According to r²SCAN, interstitial H near the interface of amorphous Al2O3 on amorphous Si3N4 (0.5 Å into the amorphous Al2O3 from interface 2, bonded to 1 O at charge +1, bonded to 2 Al at charge -1) (remark: one site in one model; shallow levels aren't counted; its depth differs with its charge) has a stable charge with the Fermi level at the VBM of amorphous Si3N4 of 1 e and a stable charge with the Fermi level at the CBM of amorphous Si3N4 of -1 e.